First-principles data

We ran DFT-r2SCAN on Au₂Pd₂Sr₃Si₄ (Immm) and found that its Pd 4d orbital occupancy per atom is 9.3, its band center ε_4d − EF of occupied Pd states is -3.85 eV, its Au 5d orbital occupancy per atom is 9.7, its band center ε_5d − EF of occupied Au states is -5.27 eV, its Si 3p orbital occupancy per atom is 3.3 and its band center ε_3p − EF of occupied Si states is -2.94 eV.